Calculated properties

Calculations on NiAs-type lanthanum monoiodide (cell and coordinates from the r²SCAN meta-GGA) with HSE06 + Boltzmann transport with a constant mean free path (remark: not checked against measurements; the structure isn't fully relaxed; without dispersion, so weakly bound layers or chains may lie too far apart) yield an orbital magnetoresistance with the field perpendicular to the current (three-axis average, field × mean free path = 100 T nm) of 4.5 %, an orbital magnetoresistance with the field perpendicular to the current (three-axis average, field × mean free path = 1000 T nm) of 170 %, an orbital LMR at B × MFP = 100 T nm (mean of three axes) of 1.6 % and an orbital LMR at B × MFP = 1000 T nm (mean of three axes) of 26 %.